Simulation summary

* Si dangling bond (backed by two Ge and one Si) with As in place of the Si near the interface of HfO2/SiO2 on Si0.75Ge0.25(001) strained to Si, 0.6 Å into Si$_{0.75}$Ge$_{0.25}$ from interface 4, the lower-side (001) Si$_{0.75}$Ge$_{0.25}$–SiO$_2$ interface: HISS (remark: one site in one model; shallow levels aren't counted) charge state stable throughout the band gap of Si$_{0.75}$Ge$_{0.25}$ 0.00 e
* α-quartz SiO2(0001) with 9.7 F per nm², recoil ejection of O from the surface, O bonded to 2 Si atoms of the slab and 1.87 Å lower than the highest atom, initial velocity along the outward normal, 1.44 nm² supercell, T = 0 K: HSE06 on r²SCAN geometries (remark: not checked against measurements) frozen-geometry removal energy E$_{rem}$ of neutral O 9.28 eV
* InGaZnO$_4$ (P2/m), complex formed by Mg substituting for Zn and an O vacancy, cation-ordered cell, O site with 3 In + 1 Zn neighbours and average bond length 2.12 Å, M = 0 μB at charge +2, M = 1 μB at charge +1: hybrid DFT (HSE06) (remark: one charge is never the lowest (negative U); the pair isn't bound at some charges; such values missed their lab check) E$_{rel}$ (q = +2, from the q = +1 geometry) 1.03 eV, HR factor, q = +2, starting at the q = +1 geometry 48, effective phonon frequency ħΩ for charge state +2 in the +2/+1 configuration coordinate diagram 17 meV, effective phonon frequency ħΩ for charge state +1 in the +2/+1 configuration coordinate diagram 16 meV, emission FWHM at 0 K for hole capture in charge state +1 0.41 eV
* TiB$_2$ (P6/mmm), Cu substituting for Ti: DFT (r2SCAN) Bader charge on Cu 0.56 e, local magnetic moment on Cu 0.0 Bohr magnetons, V$_{rel}$ 0.3 Å^3, d$_{min}$(Cu-B) 2.38 Å, d$_{min}$(Cu-Ti) 3.01 Å
* bare Mo(110), bis(ethylbenzene)molybdenum adsorbed on a full inhibitor layer of 3-hexyne (bound by hexyne → C6H9* + ½ H2; 3.3 per nm²), less one molecule per cell,, 1.54 nm² cell: optB88-vdW//r²SCAN+rVV10 (remark: not checked against measurements; a structure isn't fully relaxed) adsorption energy for molecular (undissociated) adsorption, negative if favourable -1.05 eV
* an adatom of Cl on free-standing monolayer PdS2 (pentagonal): r²SCAN+rVV10 + SOC (remark: such values missed their lab check) ε(0/+1) − E$_v$ -0.25 eV, E$_c$ − ε(0/+1) 1.67 eV, absolute (+1/0) transition level (vacuum level = 0) -6.00 eV, ε(−1/0) − E$_v$ 1.28 eV, E$_c$ − ε(−1/0) 0.13 eV, absolute (0/-1) transition level (vacuum level = 0) -4.46 eV
* amorphous indium-zinc oxide (2:1 In:Zn), In atom (bonded to 6 O; 2.95 Å from the defect) at interstitial H (charge -1; as a hydroxyl; nearest metals In at 2.5 Å, Zn at 2.6 Å, In at 2.7 Å, In at 2.9 Å and In at 2.9 Å): HSE06 on r²SCAN geometries (remark: such values missed their lab check, which had only other elements; a learned potential made the glass; it may ionize in a larger cell; metals trap two of the electrons, and in HSE06 such forms are almost never as stable as charge +1; includes a lasting rearrangement of the glass; the sign means little, as η is near 1) QCC C_Q for In-115 162 MHz
* a-Si$_3$N$_4$ with 4.3 NH$_2$/nm² and 4.3 NH/nm², reaction [C2H3O2]* + Ru(dmpd)2 → dmpd* + [C2H3O2]Ru(dmpd) (Ru(dmpd)2 = bis(2,4-dimethylpentadienyl)ruthenium) at a full inhibitor layer of acetic acid (bound by AcOH + NH2* → C2H3O2* + NH3; 4.3 per nm²), 1.16 nm² periodic slab model: r²SCAN+rVV10 (remark: not checked against measurements; from a constrained structure, not a true saddle; its edge-sharing tetrahedra may be unusually reactive; one patch of a glass that a learned potential made; the slab has a lower form) E$_{TS}$ relative to the separated reactants 4.82 eV, energy barrier with respect to the adsorbed state 5.64 eV
* IrAl (CsCl prototype), Σ3 (112)[1$\bar{1}$0] symmetric tilt grain boundary, Ti on Al site, one Al atom replaced by solute per 0.88 nm² of GB, 1.3 Å from the boundary plane: DFT (r2SCAN) (remark: not checked against measurements) solute segregation energy, referenced to a substitutional site in bulk IrAl (negative values favour segregation) -0.05 eV
* slab model of the monoclinic Hf$_{0.5}$Zr$_{0.5}$O$_2$ (001) surface (P21/c, free-standing, 4 cation layers), Hf/Zr alternating plane by plane, after adsorption of 2 H$_2$O per side per 27 Å² cell: r²SCAN+rVV10 (remark: not checked against measurements; sensitive to the arrangement of H) interlayer separation Δz between cation planes 1 and 2 (plane 1 on the higher-vacuum-level side) 2.632 Å, interlayer separation Δz between cation planes 2 and 3 (plane 1 on the higher-vacuum-level side) 2.606 Å, interlayer separation Δz between cation planes 3 and 4 (plane 1 on the higher-vacuum-level side) 2.629 Å
* gas-phase ion-pair formation e⁻ + BMe2(PH3) → BMe2⁻ + PH3⁺ + e⁻: CCSD(T)//ωB97X-D3(BJ) (remark: not checked against measurements) thermochemical onset at 0 K 10.53 eV
* hydroxylated α-Al$_2$O$_3$(0001) (15.3 bridging OH/nm²), band of the bend of CH bonded to two C (mixed with the bend of OH bonded to two Al and Hf; the 5th highest in wavenumber of 7 such; one mode per cell) at the reacting site after the step O-H* + Hf(MeCp)2Me(OMe) → O-Hf(MeCp)2(OMe)* + CH4, slab model with a cell area of 1.4 nm²: r²SCAN+rVV10 (remark: the product may have lower forms) band composition (share of the assigned motion) 59 %
* clean w-ZnO(10$\bar{1}$0), reaction Zn* + TiCl4(g) → [1 Ti in Zn's place, with 2 Cl adsorbed]* + ZnCl2(g) at a top Zn atom (originally bonded to 3 O), in-plane supercell area: 1.34 nm2: r²SCAN+rVV10 (remark: not checked against measurements) conversion-step reaction energy (negative = exothermic) -2.59 eV
* aqueous [Cu(C3H4N2)(H2O)3]⁺, roughly seesaw, singlet, ligand bound by 1 ring N, protonated at ring N; ligand, in any protonation state: pyrazole: B3LYP-D4/C-PCM with no outer waters O-H bond distance (most positive H) 0.971 Å, ZPVE 377.0 kJ mol⁻¹, coordination number of Cu 4
* an isolated pair of neutral Al and Pb atoms, lowest electronic state found, classical scattering by the repulsive part of the potential, by centre-of-mass energy: scalar-relativistic Hartree-Fock (remark: not checked against measurements) transport cross-section σ$_{tr}$ at E = 100 eV 4.24 Å², transport cross-section σ$_{tr}$ at E = 300 eV 2.59 Å², transport cross-section σ$_{tr}$ at E = 1000 eV 1.34 Å², transport cross-section σ$_{tr}$ at E = 3000 eV 0.669 Å²
* gas-phase EI fragmentation LaOCl + e⁻ → [LaO]⁺ + Cl + 2e⁻: CCSD(T)//ωB97X-D3(BJ) (remark: not checked against measurements) thermochemical onset at 0 K 10.03 eV
* a-In–Ga–Zn–O with cation ratio In:Ga:Zn = 1:3:2, In atom (with a share of the trapped electrons; neighbours O at 2.14, 2.20 and 2.23 Å; nearest metal Ga at 2.60 Å; 2.33 Å from the defect) at an O vacancy holding one H (charge -1; as H on metal; the missing O was bonded to 1 In, 1 Ga and 1 Zn; nearest metals Zn at 1.8 Å, In at 2.3 Å, Ga at 2.8 Å, Zn at 3.2 Å and Ga at 3.5 Å): HSE06 ΔSCF on r²SCAN geometries (remark: not checked against measurements; a learned potential made the glass; metals trap two of the electrons, and in HSE06 such forms are almost never as stable as charge +1; includes a lasting rearrangement of the glass; without the cell's charged background, about 0.2 eV higher per unit of positive charge) In 3d XPS binding energy shift vs. the mean over In atoms in the defect-free film -0.20 eV
* rhombohedral YOF (R$\bar{3}$m), P substituting for O, chemical potentials referenced to the elemental phases: r²SCAN with HSE06 band edges (remark: not checked against measurements) formation energy ΔE$_f$ with the Fermi level at the center of the bandgap 8.89 eV, equilibrium charge state for a mid-gap Fermi level 1 e
* Pt(111) substrate with a pseudomorphic Ag coating, 1 ML: r²SCAN+rVV10 (remark: the slab's magnetism may be an artefact) electron work function 4.83 eV, shortest interfacial bond length to substrate Pt 2.85 Å, Bader partial charge per atom in the first layer 0.09 e, absolute Hirshfeld spin moment per atom of the top layer 0.00 Bohr magnetons, top-layer ε$_d$ relative to E$_F$ -4.18 eV
* polar orthorhombic (Pca21) HfO$_2$ with Sc on 12.5% of the cation sites and compensating vacancies on 3.12% of the O sites, stress-free, Hf$_{28}$Sc$_4$O$_{62}$ SQS supercell, one configuration: DFT (PBEsol) (remark: not checked against measurements) K$_{VRH}$ 210 GPa, shear modulus G (VRH) 98 GPa
* aq. reaction producing CH$_4$ + SiF(OH)$_3$ from SiF(OH)$_2$(CH$_3$) + H$_2$O, 1 M undissociated species in pure water, implicit solvent only: PBE0-D3(BJ)/SMD//B3LYP-D4 (remark: checked against only a few measurements) Gibbs free energy of reaction at 25 °C -88.8 kJ mol⁻¹
* gas-phase electron-impact dissociative ionization BH$_2$(OH) + e⁻ → OH⁺ + BH$_2$ + 2e⁻: CCSD(T)//ωB97X-D3(BJ) (remark: not checked against measurements) thermochemical onset at 0 K 19.40 eV
* reaction CCCC* → 2 C2* on Al-terminated γ-TiAl(110): RPBE//rev-vdW-DF2 (remark: not checked against measurements) reaction energy for separately adsorbed reactants and products 0.25 eV
* gas-phase ion-pair formation e⁻ + GaH3(OMe2) → GaH3⁻ + Me2O⁺ + e⁻: r²SCAN-D4//ωB97X-D3(BJ) (remark: not checked against measurements) thermochemical onset at 0 K 9.69 eV
* F at the coincidence-site interface joining Rh(111) to TiN(001), substitution at the most open Rh site, coverage one solute per 1.00 nm², 16 and 11 surface cells matched, relative rotation 4.3°, TiN strained 2.4% and -0.8%: DFT (r2SCAN) (remark: not checked against measurements; an idealized interface, with no sites tried inside the TiN; the solute relaxes over 1 Å off that site) energy change on moving the solute from a substitutional site in bulk Rh to the segregation site -0.63 eV
* aminated monoclinic HfO2(001), with 3.8 bridging NH2 and 3.8 bridging OH per nm², C atom (in C3H9Si; bonded to 3 H and Si; one of 3 alike) of the adsorbed product of the step N-H* + SiMe3(NMe2) → N-SiMe3* + HNMe2, coverage 0.95 per nm²: PBEsol ΔSCF on r²SCAN+rVV10 geometries (remark: not checked against measurements; the surface is metastable, as it has a lower form; the product may have lower forms) C 1s core-level shift relative to C bonded to 3 H and one Si in gas-phase SiMe3(NMe2) -1.26 eV
* pristine Cu(111), surface Cu atom (bonded to 9 Cu, and to F of the adsorbate; 0.1 Å above the adsorbate-free surface's top heavy atom; one of 2 alike) beside intact adsorbed HfF4, adsorbate coverage of 1.14 per nm²: r²SCAN on r²SCAN+rVV10 geometries Bader charge on Cu in the ground state 0.17 e, Bader charge of Cu with the core hole (hole charge included) 0.67 e
* H at the asymmetric 104° grain boundary (2 -3 5)/(-1 0 -1) in MnP-type NiSi, lowest-lying configuration found, 3.16 solute atoms nm⁻²: RPBE (remark: not checked against measurements; the solute changed the boundary's structure; may depend on the cell's size) average segregation energy per solute atom relative to the most stable site in bulk NiSi (negative if bound) -0.63 eV
* cubic diamond (C), Na on a lattice site, defect charge +1, spin moment 2 μ$_B$, phonon-electron scattering not included: PBEsol (partly with r²SCAN force constants) + T-matrix and Boltzmann transport (remark: the same calculation in r2SCAN missed its lab check on dopants that give free carriers; leaves out scattering by the defect's spin or reorientation; rough, as its spin state depends on the k-points; sensitive to a small gap between the defect's levels) threshold defect concentration (10% decrease in lattice thermal conductivity κ$_{lat}$, 300 K) 1.4e+18 per cm³, threshold defect concentration (50% decrease in lattice thermal conductivity κ$_{lat}$, 300 K) 2.2e+19 per cm³
* intermediate in the aqueous cleavage of the Si-Br bond of SiH2(SiH3)-Br (a cluster model of silicon after a halogen's etch) by HF, 3 further explicit waters, etchant at 1 mol/L, associative path; at this point: adduct: ωB97M-V/SMD//B3LYP-D4 Wiberg bond index of the Si–Br bond to the leaving group 0.32, IAO charge on the central Si atom 0.78 e, IAO charge q(Br) of the leaving atom -0.74 e, Si-F Wiberg bond order (new bond) 0.45
* Ru(0001) with a quarter monolayer of atomic oxygen adsorbed at hcp hollows in a (2×2) arrangement, C atom (bonded to 2 O and C) of intact adsorbed EtCOOH, adsorbate coverage of 0.99 per nm²: r²SCAN ΔSCF on r²SCAN+rVV10 geometries (remark: its lab check passed, but had no case like this) binding energy E$_b$ of the carbon 1s level with respect to the Fermi energy after calibration to one experimental line 287.59 eV
* gaseous AlCp, at 10 Pa with 100 Pa N$_2$ as the bath gas: unimolecular rate theory on ωB97M(2)//PBE0-D3(BJ) (remark: the same calculation in ωB97M-V missed its lab check on main-group rates) log10 of the upper limit to the total single-step unimolecular decomposition rate in s⁻¹ at 100 °C -38.4, log10 of the upper limit to the total single-step unimolecular decomposition rate in s⁻¹ at 200 °C -26.5, log10 of the upper limit to the total single-step unimolecular decomposition rate in s⁻¹ at 300 °C -18.7, log10 of the upper limit to the total single-step unimolecular decomposition rate in s⁻¹ at 400 °C -13.3, lower-limit temperature for total one-step unimolecular decomposition at 0.01 s⁻¹ 785 °C